First-principles data

| Formula | Case | Method | Remark | Result |
|---|---|---|---|---|
| elementary step MoOCl₄* → MoOCl₃* + Cl* on Al-covered Mo(110) with 14.3 preadsorbed Al atoms per nm² | slab cell with a surface area of 1.12 nm² | r²SCAN+rVV10//rev-vdW-DF2 | the same calculation in rev-vdW-DF2 missed its lab check on clean surfaces' barriers | energy of the transition state relative to the gas-phase reactant -4.62 eV |
| the reaction Ru(cymene)(tmm)* → Ru(cyclo[C(CH(CH3)2)CHCHC(CH2)CHCH])(tmm)* + H* on Ru(0001) precovered with 7.5 O per nm² | 1.59 nm² cell, cymene: p-cymene, tmm: trimethylenemethane | r²SCAN+rVV10//rev-vdW-DF2 | the same calculation in rev-vdW-DF2 missed its lab check on clean surfaces' barriers; the barrier may be too high, as the path starts above the reactants' lowest state; any barrier to entering the layer is left out | energy of the transition state relative to the gas-phase reactant -1.27 eV |
| the reaction Rh(acac)(cod)* → Rh(acac)* + cod* on Rh(211) precovered with 11.2 H per nm² | 1.78 nm² cell, acac: acetylacetonate, cod: 1,5-cyclooctadiene | RPBE//rev-vdW-DF2 | a lower path may have been missed; only an estimate, as no saddle converged | energy of the transition state relative to the gas-phase reactant 1.89 eV |
| reaction Ir(EtCp)(cod)* → Ir(cyclo[C(CHCH3)CHCHCHCH])(cod)* + H* on Ir(111) precovered with 5.6 CO per nm² | 1.61 nm² cell, cod: 1,5-cyclooctadiene | rev-vdW-DF2 | this method missed its lab check on clean surfaces' barriers; the barrier may be too high, as the path starts above the reactants' lowest state; any barrier to entering the layer is left out; only an estimate, as no saddle converged | energy of the transition state relative to the gas-phase reactant -0.36 eV |
| reaction NiCp(NO)* → Ni(cyclo[CCHCHCHCH])(NO)* + H* on Ni/Si-terminated NiSi(111) precovered with 2.6 N(CH3)2 per nm² | slab cell with a surface area of 1.16 nm² | rev-vdW-DF2 | this method missed its lab check on clean surfaces' barriers; the layer rearranges into a higher form than its reference, and a lower one may exist; a lower path may have been missed | energy of the transition state relative to the gas-phase reactant -0.42 eV |
| decomposition of CoCl₂* to CoCl* + Cl* on Co/Si-terminated CoSi(100) preloaded with 8.5 Cl/nm² | slab cell with a surface area of 1.17 nm² | RPBE//rev-vdW-DF2 | the barrier may be too high, as the path starts above the reactants' lowest state; the surface itself rearranges; the layer rearranges into a higher form than its reference, and a lower one may exist; any barrier to entering the layer is left out; only an estimate, as no saddle converged | energy of the transition state relative to the gas-phase reactant 2.32 eV |
| the reaction Si3H8* → SiH3SiH2* + SiH3* on Si-terminated tetragonal WSi2(112) precovered with 6.4 Br per nm² | 1.24 nm² cell | r²SCAN+rVV10//rev-vdW-DF2 | the same calculation in rev-vdW-DF2 missed its lab check on clean surfaces' barriers; the layer has a lower arrangement that the search missed; the surface itself rearranges; the layer rearranges into a higher form than its reference, and a lower one may exist; DFT didn't follow the whole path | energy of the transition state relative to the gas-phase reactant 1.24 eV; energy of the transition state less that on the clean surface, both relative to the gas 1.33 eV |
| the reaction SiCl3OH* → SiCl2OH* + Cl* on Si-terminated Mo3Si(110) precovered with 11.8 O per nm² | 1.35 nm² cell | r²SCAN+rVV10//rev-vdW-DF2 | the same calculation in rev-vdW-DF2 missed its lab check on clean surfaces' barriers; the layer has a lower arrangement that the search missed; the surface itself rearranges | energy of the transition state relative to the gas-phase reactant 0.26 eV |